First-principles data

## amorphous Al2O3 between Ru(0001) electrodes, Ru atom (bonded to 9 Ru at 2.55 to 2.76 Å; in the electrode's outer plane) in a stack
LAK ΔSCF on r2SCAN geometries results
remark: atoms' shifts narrowly missed their lab check; one small model of the interface; the stack has a lower, rebuilt form
difference of the Ru 3d binding energy from that of gaseous RuO4 (the solid's counted from the Fermi level, and the gas's from the vacuum level): -15.67 eV
core-level Ru 3d binding-energy shift (relative to the mean line inside the electrode): -0.44 eV